DFT results

Formula; Symmetry; System; Theory; Remark; Result; experimental value
Sn2Pb5Si; P3m1; -; PBEsol+D3; -; average volume per atom 35.6 Å3/atom; -
W6PtAl; Pm-3; -; PET-OMat-S (machine-learned potential); -; heat of formation -0.04 eV per atom; -
cubic Mo4GaSe8; -; ε_biax = -0.5% in the (111) plane; GGA-PBEsol; doubtful; "density of states within about 0.4 eV of the Fermi energy 0.373 states/eV per atom; spin polarization near the Fermi level -20.60 %"; -
Li3Fe3TeO8; R-3m; -0.8% strain applied along the [0001] axis; CHGNet 0.3.0 (machine-learned potential); -; average volume per atom 10.8 Å3/atom; -
Heusler AuAgZn2; -; -; PET-MAD-S 1.6 (machine-learned potential); -; heat of formation -0.16 eV per atom; -
Ta3Nb3CN2; P3m1; ε_biax = -1.5% in the (0001) plane; MACE-MPA-0 (machine-learned potential); -; "elastic strain energy 8.284 meV/atom; average of the two in-plane principal stresses (tension taken as positive) -6.663 GPa"; -
Ba4CaZr5O15; Cmmm; -; GGA-PBE; -; heat of formation -3.25 eV per atom; -
β-mercury sulfide; -; -; revPBE; -; "polycrystalline P-wave velocity 3.071 km/s; polycrystalline shear wave velocity 1.493 km/s; elastic Debye temperature θ_D 164.9 K"; "HgS (cinnabar, P3121): longitudinal speed of sound 2.4 km/s, transverse speed of sound 1.27 km/s; HgS (phase not stated): Debye temperature 152 K (calorimetric, extrapolated to 0 K)"